compound & space group & functional & result \\
\hline
orthorhombic In$_{13}$Bi$_{3}$ & #38 & r²SCAN & average net Bader charge per In atom 0.06 e; average net Bader charge per Bi atom -0.25 e \\
orthorhombic Ba$_{8}$Au$_{3}$In$_{2}$ & #65 & r²SCAN & average net Bader charge per Ba atom 1.07 e; average net Bader charge per Au atom -1.55 e; average net Bader charge per In atom -1.97 e \\
ScNi4Ir & F-43m & r²SCAN & average net Bader charge per Sc atom 1.64 e; average net Bader charge per Ni atom -0.18 e; average net Bader charge per Ir atom -0.91 e \\
monoclinic Ta$_{4}$Mo$_{3}$ & #12 & r²SCAN & average net Bader charge per Ta atom 0.39 e; average net Bader charge per Mo atom -0.52 e \\
cubic CuNi$_{5}$Te$_{8}$ & #216 & r²SCAN & average net Bader charge per Cu atom 0.14 e; average net Bader charge per Ni atom 0.10 e; average net Bader charge per Te atom -0.08 e \\
tetragonal V$_{2}$MoRh & #123 & r²SCAN & average net Bader charge per V atom 0.89 e; average net Bader charge per Mo atom -0.58 e; average net Bader charge per Rh atom -1.20 e \\
mozartite CaMnSiO$_{4}$(OH) & - & r²SCAN+U & average net Bader charge per Ca atom 1.64 e; average net Bader charge per Mn atom 1.86 e; average net Bader charge per H atom 0.67 e; average net Bader charge per Si atom 3.31 e; average net Bader charge per O atom -1.49 e \\
cubic Mg$_{8}$Ni$_{4}$B & #227 & r²SCAN & average net Bader charge per Mg atom 1.45 e; average net Bader charge per Ni atom -2.75 e; average net Bader charge per B atom -0.65 e \\
cubic ThCuIn & #216 & r²SCAN & average net Bader charge per Th atom 1.60 e; average net Bader charge per Cu atom -1.03 e; average net Bader charge per In atom -0.57 e \\
monoclinic KCeGeSe$_{4}$ & #4 & r²SCAN+rVV10 & average net Bader charge per K atom 0.84 e; average net Bader charge per Ce atom 1.83 e; average net Bader charge per Ge atom 1.00 e; average net Bader charge per Se atom -0.92 e \\
orthorhombic Sr$_{4}$Cu$_{3}$Au & #25 & r²SCAN & average net Bader charge per Sr atom 1.25 e; average net Bader charge per Cu atom -1.13 e; average net Bader charge per Au atom -1.60 e \\
orthorhombic Y$_{7}$Fe$_{2}$Se$_{2}$ & #44 & r²SCAN & average net Bader charge per Y atom 1.19 e; average net Bader charge per Fe atom -2.54 e; average net Bader charge per Se atom -1.63 e \\
monoclinic Hf$_{2}$Ti$_{3}$As$_{2}$ & #12 & r²SCAN & average net Bader charge per Hf atom 0.90 e; average net Bader charge per Ti atom 0.72 e; average net Bader charge per As atom -1.98 e \\
hexagonal MgMn$_{6}$Si$_{6}$ & #191 & r²SCAN & average net Bader charge per Mg atom 1.66 e; average net Bader charge per Mn atom 0.15 e; average net Bader charge per Si atom -0.43 e \\
Sc2Ir2Ga & Immm & r²SCAN & average net Bader charge per Sc atom 1.64 e; average net Bader charge per Ir atom -1.76 e; average net Bader charge per Ga atom 0.23 e \\
Tl2MnNpTe4 & P2/m & r²SCAN+rVV10 & average net Bader charge per Tl atom 0.47 e; average net Bader charge per Mn atom 1.02 e; average net Bader charge per Np atom 1.66 e; average net Bader charge per Te atom -0.90 e \\
tetragonal BaMgZnSn$_{2}$ & #119 & r²SCAN & average net Bader charge per Ba atom 1.26 e; average net Bader charge per Mg atom 1.48 e; average net Bader charge per Zn atom -0.09 e; average net Bader charge per Sn atom -1.32 e \\
orthorhombic Ac$_{3}$AgHg$_{2}$ & #65 & r²SCAN & average net Bader charge per Ac atom 1.44 e; average net Bader charge per Ag atom -1.40 e; average net Bader charge per Hg atom -1.46 e \\
Tb2Co(SO4)2(TeO3)2 & P-1 & r²SCAN+U & average net Bader charge per Tb atom 2.32 e; average net Bader charge per Co atom 1.45 e; average net Bader charge per Te atom 2.41 e; average net Bader charge per S atom 4.09 e; average net Bader charge per O atom -1.36 e \\
tetragonal Zr$_{3}$Rh & #123 & r²SCAN & average net Bader charge per Zr atom 0.62 e; average net Bader charge per Rh atom -1.73 e \\
cubic Li$_{3}$Au & #225 & r²SCAN & average net Bader charge per Li atom 0.85 e; average net Bader charge per Au atom -2.55 e \\
trigonal K$_{2}$Mg$_{2}$Ge$_{2}$O$_{7}$ & #162 & r²SCAN & average net Bader charge per K atom 0.84 e; average net Bader charge per Mg atom 1.76 e; average net Bader charge per Ge atom 2.41 e; average net Bader charge per O atom -1.43 e \\
ZnMnAlS4 & Imma & r²SCAN & average net Bader charge per Zn atom 0.98 e; average net Bader charge per Mn atom 1.36 e; average net Bader charge per Al atom 2.37 e; average net Bader charge per S atom -1.18 e \\
LaMg2 & P63/mmc & r²SCAN & average net Bader charge per La atom 0.76 e; average net Bader charge per Mg atom -0.38 e \\